Computed values

CH₃SnNO in Pnma was studied in r²SCAN+rVV10, where its mean electron mass equals 1.17 m_e. Cu₅In₂ in Cccm was studied in r²SCAN, where its density equals 8.964 g/cm³, its mean distance to the nearest neighbour equals 2.542 Å, its lattice constant a equals 6.503 Å, its lattice constant b equals 11.38 Å, its lattice constant c equals 5.481 Å and its mean distance from the Cu site to its first shell of neighbours equals 2.658 Å. V₄C₃ in R3̄m was studied in RPA@r²SCAN, where its energy of formation equals -0.52 eV/atom. Within r²SCAN, a sheet of Sn₃S₄Se₂ (strained +0.75% along both in-plane axes) is found to have an ionization energy of 6.58 eV.